Calculated properties

Formula & Space group & Functional & Result \\
\hline
La2ScNi3Ge4 & P-4m2 & r2SCAN & interband ε_2 at 0.5 eV 50; interband ε_2 at 0.75 eV 23; interband ε_2 at 1 eV 20; interband ε_2 at 1.25 eV 24; interband ε_2 at 1.5 eV 21; interband ε_2 at 2 eV 14 \\
BiCoS2 & R-3m & r2SCAN & interband ε_2 at 0.5 eV 2.2; interband ε_2 at 0.75 eV 4.7; interband ε_2 at 1 eV 10; interband ε_2 at 1.25 eV 14; interband ε_2 at 1.5 eV 19; interband ε_2 at 2 eV 17 \\
CsCl-type LaIn & - & r2SCAN & interband ε_2 at 0.5 eV 12; interband ε_2 at 0.75 eV 33; interband ε_2 at 1 eV 56; interband ε_2 at 1.25 eV 45; interband ε_2 at 1.5 eV 34; interband ε_2 at 2 eV 22 \\
MnFeAl & I4mm & r2SCAN & interband ε_2 at 0.5 eV 26; interband ε_2 at 0.75 eV 28; interband ε_2 at 1 eV 22; interband ε_2 at 1.25 eV 16; interband ε_2 at 1.5 eV 15; interband ε_2 at 2 eV 16 \\
Ba2PdCu & R3m & r²SCAN+rVV10 & interband ε_2 at 3 eV 6.3; interband ε_2 at 5 eV 2.7 \\
Ce2Ni2Sn & Immm & r2SCAN & interband ε_2 at 0.5 eV 50; interband ε_2 at 0.75 eV 38; interband ε_2 at 1 eV 36; interband ε_2 at 1.25 eV 32; interband ε_2 at 1.5 eV 26; interband ε_2 at 2 eV 21 \\
NiPdCuAl & F-43m & r2SCAN & interband ε_2 at 3 eV 7.9; interband ε_2 at 5 eV 5.4 \\
V5MnRu4 & P4/mmm & r2SCAN & interband ε_2 at 0.5 eV 90; interband ε_2 at 0.75 eV 40; interband ε_2 at 1 eV 33; interband ε_2 at 1.25 eV 31; interband ε_2 at 1.5 eV 30; interband ε_2 at 2 eV 31 \\
Sc2Ni6C & P4/mmm & r2SCAN & interband ε_2 at 0.5 eV 21; interband ε_2 at 0.75 eV 23; interband ε_2 at 1 eV 32; interband ε_2 at 1.25 eV 37; interband ε_2 at 1.5 eV 37; interband ε_2 at 2 eV 23 \\
CuSb2 & P-3m1 & r²SCAN+rVV10 & interband ε_2 at 0.5 eV 68; interband ε_2 at 0.75 eV 57; interband ε_2 at 1 eV 54; interband ε_2 at 1.25 eV 56; interband ε_2 at 1.5 eV 50; interband ε_2 at 2 eV 25 \\
YSc2P3 & Immm & r2SCAN & interband ε_2 at 0.5 eV 1.6; interband ε_2 at 0.75 eV 0.44; interband ε_2 at 1 eV 5.2; interband ε_2 at 1.25 eV 15; interband ε_2 at 1.5 eV 15; interband ε_2 at 2 eV 12 \\
Ta4MoMn & P4/mmm & r2SCAN & interband ε_2 at 0.5 eV 51; interband ε_2 at 0.75 eV 34; interband ε_2 at 1 eV 26; interband ε_2 at 1.25 eV 32; interband ε_2 at 1.5 eV 36; interband ε_2 at 2 eV 29 \\
MnP-type rhodium silicide & - & r2SCAN & interband ε_2 at 0.5 eV 23; interband ε_2 at 0.75 eV 12; interband ε_2 at 1 eV 6.4; interband ε_2 at 1.25 eV 5.8; interband ε_2 at 1.5 eV 6.4; interband ε_2 at 2 eV 11 \\
Ta5Ru6Cu & Immm & r2SCAN & interband ε_2 at 0.5 eV 62; interband ε_2 at 0.75 eV 50; interband ε_2 at 1 eV 34; interband ε_2 at 1.25 eV 34; interband ε_2 at 1.5 eV 31; interband ε_2 at 2 eV 23 \\
MgZnGa14 & Cmmm & r2SCAN & interband ε_2 at 0.5 eV 264; interband ε_2 at 0.75 eV 138; interband ε_2 at 1 eV 108; interband ε_2 at 1.25 eV 72; interband ε_2 at 1.5 eV 41; interband ε_2 at 2 eV 17 \\
Y2Ir3PdGa4 & P-4m2 & r2SCAN & interband ε_2 at 0.5 eV 86; interband ε_2 at 0.75 eV 48; interband ε_2 at 1 eV 38; interband ε_2 at 1.25 eV 24; interband ε_2 at 1.5 eV 20; interband ε_2 at 2 eV 17 \\